DFT results

* α-quartz SiO2 (P3221), P on Si's site next to interstitial O, net spin 0 μB at charge +1 and 1 μB at charge 0, in a metastable form at charge 0: HISS (remark: a lower electronic state was found; from an extrapolated curve; such values missed their lab check) lattice relaxation energy in charge state 0, starting from the relaxed structure of charge state +1 5.70 eV
* 4H-silicon carbide, carbon-phosphorus pair (C_{Si}–P_{Si}), both on k sites of Si, spin moment 0 μB in charge state +1 and 1 μB in charge state 0: HISS (remark: one charge is never the lowest (negative U); from an extrapolated curve; such values missed their lab check) lattice relaxation energy in charge state 0, starting from the relaxed structure of charge state +1 1.39 eV, Huang–Rhys factor for lattice relaxation after the charge-state change +1 → 0, evaluated in charge state 0 27